Formula	Symmetry	Theory	Result
monoclinic CrCsP2Se2S5	C2	HSE06	theoretical direct band gap 2.88 eV
rhombohedral GdCr3B4O12	-	HSE06	theoretical direct band gap 4.85 eV
trigonal RbCs2H3	P-3m1	HSE06	theoretical direct band gap 3.36 eV; theoretical energy gap including spin-orbit interaction 3.34 eV
C2H4N2O4	P-1	HSE06	theoretical direct band gap 5.66 eV; theoretical energy gap including spin-orbit interaction 5.64 eV